First-principles data

Compound  Space group  System  Functional  Result
TaPd2  Immm  -  PBE  magnetic moment per atom 0.0 μB/atom
SbNH3Cl5  P1  -  optB86b-vdW  calculated energy band gap 2.9 eV
marcasite-type osmium diphosphide  -  -  r2SCAN  K0 223 GPa
Mg2AlSbSe5  P3m1  -  r2SCAN  volume 24 Å^3/atom
CaMgSb  I4/mmm  -  r2SCAN  magnetic moment per atom 0.0 μB/atom
Tl2Mg3(CN2)4  C2/m  -  r2SCAN+rVV10  volume 13 Å^3/atom
TlScS2  P-3m1  -  r2SCAN  D_calc 5.53 g/cm³; cohesion energy 4.57 eV/atom
V2O3F  Pc  -  r2SCAN+U  FM stabilisation energy against the most favourable competing order 15.2 meV per magnetic atom
ordered ThSe1.5S0.5  P-62m  -  r2SCAN+rVV10  shear modulus 43 GPa; Young's modulus 113 GPa
NaTiVO5  C2/c  -  r2SCAN  magnetic moment per atom 0.0 μB/atom
cesium vanadium trichloride (CsVCl3)  P63/mmc  -  HSE06  calculated energy band gap 4.4 eV
LiBaAlF6  F-43m  -  r2SCAN  ion-clamped dielectric constant (r²SCAN) 2.11
AlV(OH)6  P1  kelvin: 600  PBEsol+DMFT on the frontier bands at 600 K, paramagnetic  calculated electronic gap of the paramagnetic phase from dynamical mean-field theory applied to the frontier bands 4.6 eV; screened local moment along a single axis in paramagnetic frontier-band DMFT 2 Bohr magnetons; instantaneous local magnetic moment along one axis from DMFT on the frontier bands 2 Bohr magnetons
RaHfF6  R-3  -  PBE0  calculated minimum direct band gap 10.03 eV; D_calc 6.58 g/cm³; E_hull (compound itself excluded from the hull) -24 meV atom⁻¹
AgMg(SO4)2  C2/m  -  r2SCAN  D_calc 3.66 g/cm³; E_hull (compound itself excluded from the hull) 11 meV atom⁻¹; cohesion energy 4.34 eV/atom
Fe6Rh9Sn5  I-4  -  PBE  volume 15 Å^3/atom